{"formula": "KAuSe2", "sg": "P4/mbm", "case": "-3% biaxial strain in the (100) plane", "xc": "BEEF-vdW", "lowest optical phonon frequency at Γ (imaginary shown as negative) [1/cm]": 21.92}
{"formula": "indium orthotantalate", "sg": "#88", "xc": "HISS", "lowest optical phonon frequency at Γ (imaginary shown as negative) [1/cm]": -68.31}
{"formula": "Ta4Nb4MnFe", "sg": "#65", "xc": "MACE-MPA-0 (machine-learned potential)", "lowest optical phonon frequency at Γ (imaginary shown as negative) [1/cm]": 68.55}
{"formula": "zinc carbodiimide", "sg": "#122", "case": "[110] axis strained by -1.5%, remaining dimensions unchanged", "xc": "DFT (PBEsol)", "lowest optical phonon frequency at Γ (imaginary shown as negative) [1/cm]": 54.05, "mean clamped-ion dielectric constant": 3.728, "n_avg (long-wavelength limit, mean over directions)": 1.931}
{"formula": "MgPbCdZnTe4", "sg": "P2/m", "xc": "hybrid DFT (HSE06)", "lowest optical phonon frequency at Γ (imaginary shown as negative) [1/cm]": -68.12}
{"formula": "Ga3AlP2Sb2", "sg": "#160", "case": "-1.2% strain applied along the [11-20] axis", "xc": "DFT (r2SCAN)", "lowest optical phonon frequency at Γ (imaginary shown as negative) [1/cm]": 42.65}
{"formula": "Y2In3Ga3N8", "sg": "#156", "xc": "DFT (PBEsol)", "lowest optical phonon frequency at Γ (imaginary shown as negative) [1/cm]": 29.13}
{"formula": "ScCu2AlO4", "sg": "#164", "xc": "DFT (PBEsol)", "lowest optical phonon frequency at Γ (imaginary shown as negative) [1/cm]": 60.04, "mean clamped-ion dielectric constant": 5.958, "in-plane (⊥ c) lattice thermal conductivity at 300 K [W/m-K]": 11.28, "n_avg (long-wavelength limit, mean over directions)": 2.441, "signed birefringence (nε − nω)": -0.253}
{"formula": "Sc2S3", "sg": "R-3", "case": "at 2 GPa", "xc": "r2SCAN+D3(BJ)", "lowest optical phonon frequency at Γ (imaginary shown as negative) [1/cm]": 131.7, "mean clamped-ion dielectric constant": 7.213, "n_avg (long-wavelength limit, mean over directions)": 2.686, "signed birefringence (nε − nω)": -0.118}
{"formula": "Ga4SiO8", "sg": "C2/m", "case": "+1.5% biaxial strain in the (001) plane", "xc": "DFT (r2SCAN)", "lowest optical phonon frequency at Γ (imaginary shown as negative) [1/cm]": 107.2, "mean clamped-ion dielectric constant": 3.501, "n_avg (long-wavelength limit, mean over directions)": 1.871}
{"formula": "AgSn2", "sg": "Fm-3m", "xc": "PBEsol+D3(BJ)", "lowest optical phonon frequency at Γ (imaginary shown as negative) [1/cm]": 108.7}
{"formula": "YIrRh2C", "sg": "P4/mmm", "xc": "PET-OMat-S (machine-learned potential)", "lowest optical phonon frequency at Γ (imaginary shown as negative) [1/cm]": 102.8}
{"formula": "ScIrGa2", "sg": "#63", "case": "at a pressure of 6 GPa", "xc": "DFT (PBEsol)", "lowest optical phonon frequency at Γ (imaginary shown as negative) [1/cm]": 58.96}
{"formula": "L12 HfPt3", "sg": "Pm-3m", "case": "-1.5% biaxial strain in the (001) plane", "xc": "SG4", "lowest optical phonon frequency at Γ (imaginary shown as negative) [1/cm]": 116.3}
{"formula": "magnesium telluride", "sg": "#216", "case": "biaxially strained by +0.8% in the (001) plane", "xc": "DFT (r2SCAN)", "lowest optical phonon frequency at Γ (imaginary shown as negative) [1/cm]": 235.1, "directionally averaged lattice thermal conductivity κL at 300 K [W/m-K]": 19.39, "in-plane (⊥ c) lattice thermal conductivity at 300 K [W/m-K]": 19.20, "κL along the c axis at 300 K [W/m-K]": 19.76, "κl,avg (300 K, no isotope scattering) [W/m-K]": 20.65}
{"formula": "NaInSe2", "sg": "#122", "xc": "DFT (r2SCAN)", "lowest optical phonon frequency at Γ (imaginary shown as negative) [1/cm]": 53.01, "mean clamped-ion dielectric constant": 4.815, "n_avg (long-wavelength limit, mean over directions)": 2.194}
{"formula": "TiNbGaAl", "sg": "#47", "case": "biaxially strained by -2% in the (100) plane", "xc": "DFT (PBEsol)", "lowest optical phonon frequency at Γ (imaginary shown as negative) [1/cm]": 163.1}
{"formula": "LuNi4In", "sg": "#216", "xc": "SevenNet-0 (machine-learned potential)", "lowest optical phonon frequency at Γ (imaginary shown as negative) [1/cm]": 99.02}
{"formula": "MgLiCuZn", "sg": "#216", "xc": "DFT (r2SCAN)", "lowest optical phonon frequency at Γ (imaginary shown as negative) [1/cm]": 95.82}
{"formula": "HfZrLi2", "sg": "P4mm", "xc": "hybrid DFT (HSE06)", "lowest optical phonon frequency at Γ (imaginary shown as negative) [1/cm]": 144.1}
{"formula": "ordered Sn0.5Ge0.5O", "sg": "#99", "case": "biaxially strained by -4.5% in the (001) plane", "xc": "rVV10", "remark": "doubtful", "lowest optical phonon frequency at Γ (imaginary shown as negative) [1/cm]": 118.5}
{"formula": "RuCu5", "sg": "#65", "xc": "DFT (r2SCAN)", "lowest optical phonon frequency at Γ (imaginary shown as negative) [1/cm]": 143.1}
{"formula": "ZrSn2S5Se", "sg": "#156", "case": "biaxially strained by -1.6% in the (0001) plane", "xc": "rVV10", "lowest optical phonon frequency at Γ (imaginary shown as negative) [1/cm]": 21.10}
{"formula": "Hf2CSi", "sg": "#194", "xc": "HSE12", "lowest optical phonon frequency at Γ (imaginary shown as negative) [1/cm]": 65.50}